Calculated properties

compound  system  method  remark  result
Ta substituting for one Si atom in the outermost atomic layer of Si-terminated TaSi2(10-12)  -  BEEF-vdW on rescaled rev-vdW-DF2 geometries  the same calculation in rev-vdW-DF2 missed its lab check on pure metals  formation energy of substitutional Ta on the Si site (referenced to the elemental solids) 2.15 eV; segregation energy ΔE_seg referenced to a like site 4.2 Å beneath the surface (negative values favour this site) 0.31 eV
V_N near the interfaces of Si3N4 on polar-terminated GaN  0.8 Å into the GaN from interface 2, the N face, (000-1), of GaN against Si3N4, total charge +1, reaction: the N vacancy + H2 → 2 H on its cations  hybrid DFT (HSE06)  one path at one site in one model; the H2 is bound to the site; not checked against measurements  forward energy barrier 0.04 eV; backward barrier 1.35 eV; ΔE_rxn -1.31 eV
lanthanum- and yttrium-doped Pca2_1 HfO2 with the two dopants on 6.25% and 6.25% of the cation sites respectively and 3.12% of the O sites vacant for charge compensation  0 GPa, Hf28La2Y2O62 quasirandom supercell, single configuration  r2SCAN+rVV10  not checked against measurements  average ion-clamped dielectric constant ε∞ 4.63
thermal Ru ALD on Ru(0001) (Ru(acac)3 + HCOOH)  doses: 10 Pa for 2 s then 100 Pa for 10 s, with 5 s purges, acac: acetylacetonate  a mean-field microkinetic model on rev-vdW-DF2 (worse than guessing on published processes)  this model missed its lab check; the model has no sink for the precursor's carbon, so any that stays limits growth; no growth of Ru, with solid C favoured; that may be false, as this functional puts deposition too far uphill; not yet steady  net Ru atom uptake per ALD cycle at 100 °C 0.00 atoms/nm²
gaseous SnEt⁻  triplet, anion of: ethyltin  ωB97M-V//ωB97X-D3(BJ)  the singlet is spin-contaminated, so the true gap is probably about twice this  ΔE_elec(singlet − triplet) 0.17 eV
isolated neutral F–Mg diatomic system  classical trajectories on the repulsive branch of the lowest potential curve found, at the stated c.m. energy  scalar-relativistic PBE0  not checked against measurements  diffusion cross-section Q⁽¹⁾ at E = 100 eV 2.10 Å²; diffusion cross-section Q⁽¹⁾ at E = 300 eV 1.02 Å²; diffusion cross-section Q⁽¹⁾ at E = 1000 eV 0.431 Å²; diffusion cross-section Q⁽¹⁾ at E = 3000 eV 0.169 Å²
clean (101)-oriented anatase-type TiO2 surface  surface O atom (bonded to 3 Ti, and to Hf of the adsorbate; 1.2 Å below the adsorbate-free surface's top heavy atom; one of 2 alike) beside the adsorbed product of the step HfCl3* → HfCl2* + Cl* (earlier: HfCl4 dissociates at its bond to Cl), coverage = 0.86/nm2  PBEsol ΔSCF on r2SCAN+rVV10 geometries  its lab check passed, but had no case like this; the product may have lower forms  BE(O 1s) relative to E_vac of the surface prior to adsorption (single-line experimental calibration) 535.92 eV; binding energy offset of the oxygen 1s photoemission peak from the substrate's own peak 0.25 eV
the gas-phase ligand exchange ZnCl2 + SiH2Cl2 → ZnHCl + SiHCl3  -  transition-state theory with Eckart tunneling on ωB97M-V//ωB97X-D3(BJ)  not checked against measurements  log10 of the ratio of reaction rate to collision rate at 100 °C in the high-pressure limit -16.8; log10 of the ratio of reaction rate to collision rate at 200 °C in the high-pressure limit -14.2; log10 of the ratio of reaction rate to collision rate at 300 °C in the high-pressure limit -12.5; log10 of the ratio of reaction rate to collision rate at 400 °C in the high-pressure limit -11.3
CF3COOH adsorbed on Si(100)-(2×1), with one H on each dimer atom  coverage 0.85 per nm², reacted: 1 of its O on 1 Si, 1 of its C on 1 Si, inserted into a surface bond, and in the surface 1 Si-Si bond opened  ωB97M-V//r2SCAN+rVV10  not checked against measurements; other products may be lower  reactive adsorption energy from the gas (negative if exothermic) -1.27 eV
gaseous Ge(allyl)2⁻  doublet, rearranged, anion of: bis(allyl)germanium  ωB97X-D3(BJ)  -  minimum interatomic separation between Ge and C 2.073 Å
gaseous CMe⁻  triplet, anion of: methylcarbon  B2GP-PLYP-D3(BJ)//ωB97X-D3(BJ)  the singlet is spin-contaminated, so the true gap is probably about twice this  ΔE_elec(singlet − triplet) 0.38 eV
step in which adsorbed CoCl2 and adsorbed SiI3 react to give adsorbed CoCl and adsorbed SiClI3 on Co/Si-terminated CoSi(100)  -  harmonic transition-state theory on r2SCAN+rVV10//rev-vdW-DF2  the same calculation in rev-vdW-DF2 missed its lab check on barriers; the energy of spin polarization is rev-vdW-DF2's; an adsorbate has partly split; only an estimate, as no saddle converged; the slab's lower magnetic state isn't used; further bonds break past the saddle  log₁₀(k_−1/s⁻¹), reverse step, per site with θ = 1 for each reacting adsorbate, T = 300 °C 13.0
half-Heusler MgPtSb  (001) single crystal, in-plane transport perpendicular to [110], fully diffuse surface scattering (p = 0)  r2SCAN + a Boltzmann size-effect model  not checked against measurements; its bulk resistivity comes from a calculation that missed its lab check  line resistivity at 295 K (5 nm CD, aspect ratio 1) 36.1 μΩ cm; line resistivity at 295 K (10 nm CD, aspect ratio 1) 23.3 μΩ cm; line resistivity at 295 K (20 nm CD, aspect ratio 1) 17.0 μΩ cm
Mn at the Σ17 (410)[001] symmetric tilt grain boundary in fcc Cu  dopant on Cu site, 1.26 dopant atoms/nm²  DFT (LDA)  -  m_Mn, magnetic moment of the Mn solute 3.82 Bohr magnetons
loss of one F atom from adsorbed CF4 to the Rh(111) surface, leaving CF3* and F*  -  harmonic transition-state theory on optB88-vdW//rev-vdW-DF2  the same calculation in rev-vdW-DF2 missed its lab check on barriers  200 °C forward rate constant, log10(k/s⁻¹) -6.6; 300 °C forward rate constant, log10(k/s⁻¹) -3.1; 400 °C forward rate constant, log10(k/s⁻¹) -0.6; log₁₀(k_−1/s⁻¹), reverse step, per site with θ = 1 for each reacting adsorbate, T = 300 °C -5.1; log₁₀ of the surface reaction probability per collision from the gas phase at 300 °C -15.9
adsorbed BHF on Ir(111)  -  rev-vdW-DF2  this method missed its lab check  energy of formation from BH3(g), HF(g) and H2(g) -2.44 eV
an isolated pair of neutral V and La atoms  lowest electronic state found, head-on collision, by centre-of-mass energy  scalar-relativistic CCSD(T)  not checked against measurements; less sure, as one determinant describes the pair poorly  distance of closest approach r0 at E = 1 eV 1.842 Å; distance of closest approach r0 at E = 3 eV 1.744 Å
gaseous IrCl4  -  ωB97M(2)//PBE0-D3(BJ)  a ground state's spin is unsure  energy of the doublet relative to the quartet 13.7 kJ/mol
H-passivated GaN(0001), except at the reaction site  reaction NH2* + H* → NH3(g) (recombinative desorption) at two neighbouring top atoms (Sc-NH2 and Ga-H), three-quarters of the surface atoms H-terminated, A = 1.05 nm² per cell  r2SCAN+rVV10  the surface rearranged as it relaxed  ZPVE correction to the activation barrier -0.10 eV; change in zero-point energy on reaction to the separated products -0.01 eV
SiH3F* on Si-terminated Mo5Si3(110)  -  rev-vdW-DF2  this method missed its lab check on binding energies  harmonic free energy of adsorption at 10 Pa and 200 °C -0.05 eV; harmonic free energy of adsorption at 10 Pa and 300 °C 0.20 eV; harmonic free energy of adsorption at 10 Pa and 400 °C 0.44 eV
isolated neutral N–Mo diatomic system  classical trajectories on the repulsive branch of the lowest potential curve found, at the stated c.m. energy  scalar-relativistic PBE0  not checked against measurements  diffusion cross-section Q⁽¹⁾ at E = 100 eV 2.43 Å²; diffusion cross-section Q⁽¹⁾ at E = 300 eV 1.52 Å²; diffusion cross-section Q⁽¹⁾ at E = 1000 eV 0.740 Å²; diffusion cross-section Q⁽¹⁾ at E = 3000 eV 0.329 Å²
amorphous indium gallium oxide with an atomic In:Ga ratio of 3:1  O atom (bonded to 1 In and 2 Ga; 2.84 Å from the defect) at an O vacancy (charge 0; the missing O was bonded to 2 In and 1 Ga; nearest metals Ga at 1.6 Å, In at 2.0 Å, In at 2.2 Å, Ga at 3.0 Å and In at 3.5 Å)  LAK on r2SCAN geometries  such values missed their lab check; a learned potential made the glass  ¹⁷O quadrupole coupling constant (C_Q) 6.02 MHz
subsurface interstitial B under the Al(111) surface  2.0 B atoms/nm², most stable site up to 2.15 Å deep  RPBE on rescaled rev-vdW-DF2 geometries  the same calculation in rev-vdW-DF2 missed its lab check on pure metals  absorption energy of B relative to BH3(g) − 3/2 H2(g) (negative = exothermic) 0.31 eV
H_i in amorphous InGaZnO4  64 sampled electron trap sites, EF at the CBM  hybrid DFT (HSE06)  a learned potential made the glass  percentage of sites whose stable charge state is +1 100 %